At the GGA-PBEsol level, ZrNi4Cu in F-43m, No. 216 shows a density of states within about 0.2 eV of the Fermi level of 0.624 states/eV per atom, a shear modulus (Hill average) of 94.43 GPa, a Young's modulus (Hill average) of 244.8 GPa, an elastic constant C11 of 306.6 GPa, an elastic constant C12 of 146.9 GPa and an elastic constant C44 of 105.6 GPa.
At the HSEsol level, Mn2AlGe in I4mm, No. 107 (-1% uniaxial strain along [110]) (remark: doubtful: the average over energy may be far from the value at the Fermi level itself, and can even change the other way) shows a density of states within about 0.2 eV of the Fermi level of 0.247 states/eV per atom.
At the r²SCAN+rVV10 level, Cu3Au-type Pt3Ni (remark: doubtful: the run may have ended in a false, metastable or unconverged electronic or spin state) shows a density of states within about 0.2 eV of the Fermi level of 1.346 states/eV per atom, a mean Fermi velocity of 3.205 10⁵ m/s, a spin polarisation near the Fermi level of -47.28 % and a largest spin moment on one atom of 0.999 μB.
At the r²SCAN+SOC level, Nb3As in Pm-3n, No. 223 shows a density of states within about 0.2 eV of the Fermi level of 0.503 states/eV per atom.
According to GGA-PBEsol, IrAuCu2 in R3m has a density of states within about 0.2 eV of the Fermi level of 0.636 states/eV per atom, a mean Fermi velocity of 4.272 10⁵ m/s, a shear modulus (Hill average) of 71.48 GPa, a Young's modulus (Hill average) of 193.1 GPa, an elastic constant C11 of 360.1 GPa and an elastic constant C12 of 181.2 GPa.
At the TM level, Mo3RhPt2 in P4/mmm, No. 123 shows a density of states within about 0.2 eV of the Fermi level of 0.713 states/eV per atom.
According to r²SCAN, Nb2Al in Fmmm, No. 69 has a density of states within about 0.2 eV of the Fermi level of 0.728 states/eV per atom, a mean Fermi velocity of 4.517 10⁵ m/s, a Drude plasma energy (mean over directions) of 5.593 eV and a resistivity times mean free path, ρλ (mean over directions) of 9.265 10⁻¹⁶ Ω m².
According to WC, Zr2NbVN4 in Pmm2, No. 25 has a density of states within about 0.2 eV of the Fermi level of 0.564 states/eV per atom.
At the r²SCAN level, Au5Al in P-62m shows a density of states within about 0.2 eV of the Fermi level of 0.285 states/eV per atom, a Drude plasma energy (mean over directions) of 7.632 eV, a Drude plasma energy (in the basal plane) of 7.065 eV, a Drude plasma energy (along c) of 8.654 eV, a resistivity times mean free path, ρλ (mean over directions) of 10.26 10⁻¹⁶ Ω m² and a resistivity times mean free path, ρλ (in the basal plane) of 11.64 10⁻¹⁶ Ω m².
According to r²SCAN, La2Sc3P4As in Imm2 (+0.8% biaxial strain in the (010) plane) has a density of states within about 0.2 eV of the Fermi level of 0.078 states/eV per atom, an energy relative to the unstrained cell of 1.815 meV/atom and a mean in-plane stress, positive in tension of 1.544 GPa.
According to AM05, BaPdP in P-6m2 has a density of states within about 0.2 eV of the Fermi level of 0.561 states/eV per atom and a mean Fermi velocity of 4.782 10⁵ m/s.
At the optB86b-vdW level, ZrGe2 in Fddd, No. 70 shows a density of states within about 0.2 eV of the Fermi level of 0.334 states/eV per atom.